HSE06+D3(BJ)-ATM predicts that Ti3HfO8 (C2/m, No. 12) (uniaxially strained by +1.6% along [001], zero transverse strain) has a computed bandgap of 3.41 eV.
DFT (PBE) gives Ti2CaO5 (Pmmn, No. 59) (pressure: 15 GPa) an electron effective mass of 0.81 m_0.